Simulation summary

| Crystal | System | Method | Result |
|---|---|---|---|
| second transition state for hydrolysis of the In–As bond in the InAs cluster model In(OH)₂(H₂O)-AsH₂ in water | 1 further explicit water, in pure water, hydrolysis; at this point: In-As breaks | B3LYP-D4/C-PCM | interatomic distance r(In-As) for the bond to the departing group 3.391 Å; modulus of the imaginary frequency ω_i 33 1/cm |
| second intermediate in the aqueous-phase oxidation of the In-As bond of In(OH)₂(H₂O)-AsH₂ by H₂O₂, with In(OH)₂(H₂O)-AsH₂ modelling InAs | 1 further explicit water, etchant at 1 mol/L, multistep oxidation; at this point: with the bond whole and a new group other than water on the metal after the oxidant has split | B3LYP-D4/C-PCM | interatomic distance r(In-As) for the bond to the departing group 2.729 Å |